Computed values

At the r²SCAN+rVV10 level, a sheet of Mo3Se2S4 shows an electron affinity of 4.23 eV.
When SnS (Pnma) is measured, the electron affinity is 3.65 eV (single crystal, 300 K, XPS and IPES). According to hybrid DFT (HSE06), the (010) surface of α-SnS (Pnma) (6.0 Å film) has an electron affinity of 4.18 eV.
At the PBE+D3 level, AgCu₂Al₃O₆(100) (C2/m) (12.9 Å thick film) shows an electron affinity of 5.01 eV.
At the hybrid DFT (HSE06) level, a (001) film of ScN (approx. thickness 11 Å, In instead of the outermost Sc) shows an electron affinity of 3.20 eV.
At the DFT-PBEsol level, In₂AsP(112̄0) (P3m1) (8.4 Å thick film) shows an electron affinity of 3.95 eV.
At the DFT-PBEsol level, Ruddlesden–Popper KLaTiO₄(100) (7.6 Å thick film) shows an electron affinity of 1.65 eV.
According to DFT (LDA), a sheet of GeAsSe (Pnna) (1 layer thick) has an electron affinity of 3.67 eV.
At the DFT-PBEsol level, a sheet of Bi₄Sb₂Te₉ shows an electron affinity of 4.41 eV.
According to DFT-PBEsol, a sheet of MoS2 has an electron affinity of 4.33 eV.
At the DFT (r2SCAN) level, LaAlH₆(112̄0) (R3̄m) (6.4 Å thick film) shows an electron affinity of 2.70 eV.
Experimentally, SiC (4H, P63mc) has an electron affinity of 3.17 eV. At the r²SCAN+rVV10 level, a sheet of SiC (P6̄m2) (1 layer thick) shows an electron affinity of 2.34 eV.
At the HSE06@PBE level, SnGe₂SeTe₂(112̄0) (P3m1) (4.2 Å thick film) shows an electron affinity of 3.80 eV.
According to DFT (r2SCAN), Ba₂CaMoO₆(110) (Fm3̄m) (12.0 Å thick film) has an electron affinity of 2.79 eV.
According to DFT (LDA), zinc-blende AlP(110) (5.8 Å thick film) has an electron affinity of 5.40 eV.
At the DFT-PBEsol level, the (110) surface of diamond cubic Si (Fd-3m) (7.7 Å film, hydrogen-capped) shows an electron affinity of 3.63 eV.
At the r²SCAN+rVV10 level, a sheet of CdCl2-type CoCl2 (R-3m) (3 layers) shows an electron affinity of 5.41 eV.